Calculated properties

Compound	Space group	Case	Functional	Remark	Enthalpy of formation [eV/atom]
Cu<sub>7</sub>Co	P-6m2	-	DFT (r2SCAN)	-	0.29
Mg3LiAg2	P4/mmm	-	DFT-LDA	doubtful: it includes the strain energy of another functional's geometry	-0.21
MgZn<sub>2</sub>Au<sub>8</sub>	C2/m	-	DFT (PBEsol)	-	-0.25
NiCu4Ag4	I4/mmm	-	SOGGA11	doubtful: it includes the strain energy of another functional's geometry	0.14
Mo<sub>2</sub>CrO<sub>8</sub>	P-3m1	-	rev-vdW-DF2	-	-2.02
PtMn<sub>3</sub>	P6<sub>3</sub>/mmc	-	SCAN+rVV10	doubtful: it includes the strain energy of another functional's geometry	-0.03
HfTa2CrC3	R3m	-	PET-OMat-S (machine-learned potential)	-	-0.49
W<sub>4</sub>Nb<sub>2</sub>TaHf	C2/m	-	PET-OMat-S (machine-learned potential)	-	0.03
CoSeS	Pmn2<sub>1</sub>	in the ferromagnetic phase	hybrid DFT (HSE06)	doubtful: it includes the strain energy of another functional's geometry	-0.35
Sn<sub>3</sub>BaO<sub>4</sub>	P-62c	-	hybrid DFT (HSE06)	doubtful: it includes the strain energy of another functional's geometry	-1.73
PtCo4	I4/m	-	DFT (PBEsol)	-	-0.03
InCdCu<sub>2</sub>Ag<sub>2</sub>Sc<sub>2</sub>	P-4m2	-	DFT (PBEsol)	-	-0.28